First-principles data

Within SevenNet-0 (machine-learned potential), Ag2GeTe3 in Imm2 is found to have a G<sub>H</sub> of 6.25 GPa, a polycrystalline Young's modulus (Hill) of 17.76 GPa, a Poisson's ratio ν<sub>H</sub> in the Hill approximation of 0.420, a longitudinal wave velocity of the polycrystalline aggregate of 2.809 km s⁻¹, a transverse elastic wave velocity in the polycrystal of 1.045 km s⁻¹ and a θ<sub>D</sub>^el of 110.7 K. The (10-10) surface plane of MgCuP (magnesium copper phosphide) in P6<sub>3</sub>mc, #186 (13.7 Å thick film) was studied in DFT-PBEsol, where its specific surface energy equals 1.35 J m-2. Within DFT-r2SCAN, a substitutional Zn impurity at the Pt site in intermetallic CaPtIn<sub>5</sub> in P4/mmm, #123 (1/4 substitution) is found to have a lattice parameter a of 4.721 Å, a c-axis length of 7.540 Å, a mean distance between the dopant and its 8 nearest neighbours of 2.831 Å and a relative variation of the volume per atom of 1.100 %. Within r2SCAN+D3(BJ), the Sc<sub>3</sub>CP(110) surface in Cmcm, #63 (6.6 Å thick film) is found to have a N(E) within ~0.2 eV of E<sub>F</sub> of 0.849 states/eV per atom. Within HISS, a substitutional Na impurity at the Rb site in RbTlS (rubidium thallium sulfide) in R3m, #160 (1/12 substitution) is found to have a theoretical widest gap in the density of states around E<sub>F</sub> of 2.390 eV and a theoretical occupied-unoccupied gap of 2.390 eV. A (001) film of ScZrBi (about 8 Å thick (on the ordered crystal's own axes), with Lu for the outermost Sc) was studied in DFT-r2SCAN, where its WF equals 2.58 eV. The (010) surface of Sc6NiGa5 in Cmmm (20.8 Å film) was studied in BEEF-vdW (remark: doubtful: the result may have an error that comes from the set-up or the analysis), where its WF equals 3.99 eV. Within MVS, a nanosheet of RhNbSe<sub>2</sub>Te<sub>2</sub> in Pm, #6 (2-layer slab) is found to have a N(E) within ~0.2 eV of E<sub>F</sub> of 0.122 states/eV per atom. Within r2SCAN+SOC, intermetallic Ba<sub>2</sub>Pt<sub>3</sub>Ga in Pmm2, #25 is found to have a N(E) within ~0.4 eV of E<sub>F</sub> of 0.495 states/eV per atom. A substitutional Y impurity at the La site (next to 4 Pd and 8 Si) in La<sub>2</sub>PdSi<sub>3</sub> (lanthanum palladium silicide) in Fmmm, #69 (1/8 substitution) was studied in DFT-r2SCAN, where its substitution energy E<sub>sub</sub> equals 0.11 eV. The (110) surface of Nb8Pt in I4/mmm (13.7 Å film) was studied in DFT-PBEsol, where its WF equals 4.61 eV. The (001) surface plane of Rb<sub>2</sub>CdF<sub>4</sub> (rubidium cadmium fluoride) in I4/mmm, #139 (13.8 Å thick film) was studied in PBEsol+D3, where its ionisation energy equals 5.60 eV. Within DFT-r2SCAN, K2NiF4-type Ca<sub>2</sub>SiO<sub>4</sub> is found to have a lattice parameter a of 3.570 Å and a c-axis length of 11.68 Å. In experiments on it, a = 3.564, c = 11.66 Å (K2NiF4 type, synthesized at 22-26 GPa, powder X-ray diffraction). Within DFT-HSE06, the intermetallic Au<sub>9</sub>Sn(100) surface in C2/m, #12 (9.3 Å thick film) (remark: doubtful) is found to have a WF of 4.88 eV. Ga<sub>4</sub>PAs<sub>2</sub>Bi in P-4m2, #115 was studied in DFT-HSE06, where its theoretical bandgap equals 0.39 eV. the intermetallic TiTa<sub>2</sub>Ru<sub>5</sub>Al<sub>2</sub>(101) surface in P4/mmm, #123 (12.1 Å thick film) was studied in r2SCAN+rVV10, where its WF equals 4.06 eV. intermetallic SrCa<sub>2</sub>Ir in Cmcm, #63 was studied in DFT-r2SCAN, where its cell volume per atom equals 31.2 Å^3/atom. CaRh<sub>2</sub>Ge<sub>2</sub> (calcium rhodium germanide) in I4/mmm, #139 was studied in DFT-HSE06, where its N(E) within ~0.4 eV of E<sub>F</sub> equals 0.249 states/eV per atom. Within DFT-r2SCAN, the WC-type RuB(11-20) surface (9.9 Å thick film) is found to have an average nearest-neighbour interatomic distance of 2.113 Å, a film thickness measured between the outermost atomic centers of 8.485 Å and a minimum atomic pair distance r<sub>min</sub> of 2.018 Å. A film with its surfaces parallel to the (11-20) planes of WTi<sub>2</sub>VC<sub>4</sub> (tungsten titanium vanadium carbide) (ca. 8 Å thick, outermost titanium exchanged for hafnium) was studied in DFT-HSE06, where its N(E) within ~0.2 eV of E<sub>F</sub> equals 0.203 states/eV per atom. Within MACE-MPA-0 (machine-learned potential), intermetallic Mn<sub>2</sub>Pd<sub>4</sub>MgBi in C2/m, #12 is found to have a cell volume per atom of 16.9 Å^3/atom. A neutral P vacancy in AlPO4 in Cmcm (48-atom cell) was studied in DFT-PBEsol, where its total spin magnetic moment of the cell equals 5 μB and its largest on-site spin moment equals 1.183 μB. The (311) surface of VRh3 in Pm-3m (6.8 Å film) was studied in HSE12s, where its WF equals 4.42 eV. The (100) surface plane of HfNb<sub>4</sub>N<sub>5</sub> (hafnium niobium nitride) in I4/m, #87 (14.1 Å thick film) was studied in DFT-PBEsol, where its WF equals 3.31 eV.